First-principles data

Compound & Space group & Theory & Result \\
\hline
iron niobium bromide Fe$_2$NbBr$_8$ & C2/m, #12 & r2SCAN+U+rVV10 & electron mass (along c) 1.9 m_e; electron mass (along b) 5.0 m_e \\
CuSe6Cl2 & P-1 & r2SCAN+rVV10 & electron mass (at 14° from [10−1]) 2.7 m_e; electron mass (at 16° from [1−10]) 4.1 m_e; electron mass (at 32° from [111]) 13 m_e \\
radium manganese tantalum oxide Ra$_3$MnTa$_2$O$_9$ & P$\bar{3}$m1, #164 & r2SCAN+U & electron mass (in the ab plane) 1.0 m_e; electron mass (along c) 2.2 m_e \\
La2SiCl2 & R-3m & r2SCAN+rVV10 & electron mass (in the ab plane) 0.30 m_e; electron mass (along c) 2.2 m_e \\
H$_2$SO$_4$ & C2/c, #15 & r2SCAN+rVV10 & electron mass (at 7° from a) 0.49 m_e; electron mass (at 7° from the normal to the ab plane) 0.58 m_e; electron mass (along b) 0.59 m_e \\
Hf2Ni2InBi & I-42d & r2SCAN meta-GGA & electron mass (in the ab plane) 0.52 m_e; electron mass (along c) 0.66 m_e \\
strontium bismuth gallium oxide Sr$_2$BiGaO$_6$ & I4/m, #87 & r2SCAN meta-GGA & electron mass (in the ab plane) 0.37 m_e; electron mass (along c) 0.32 m_e \\
magnesium neptunium oxide MgNpO$_4$ & Cmmm, #65 & r2SCAN meta-GGA & electron mass (along c) 1.6 m_e; electron mass (along b) 21 m_e; electron mass (along a) 21 m_e \\
RbNaPdF6 & #149 & r2SCAN meta-GGA & electron mass (in the ab plane) 27 m_e; electron mass (along c) 23 m_e \\
NaGdCr2O8 & I-4m2 & r2SCAN meta-GGA & electron mass (in the ab plane) 1.2 m_e; electron mass (along c) 1.2 m_e \\
potassium calcium tantalum oxide K$_2$CaTa$_2$O$_7$ & I4/mmm, #139 & r2SCAN meta-GGA & electron mass (in the ab plane) 0.31 m_e \\
ScN$_2$H$_6$Br$_3$ & P$\bar{1}$, #2 & r2SCAN+rVV10 & electron mass (at 3° from a) 2.0 m_e; electron mass (at 16° from the normal to the ac plane) 6.1 m_e \\